Calculated properties

TASK predicts that Hf on In's site near the interface of amorphous HfO2 on amorphous In2O3 (4.1 Å into the amorphous In2O3 from interface 1, at a site bonded to 6 O) (remark: one site in one model; shallow levels aren't counted) has a Fermi-level-independent charge state in the band gap of amorphous In2O3 of 1 e.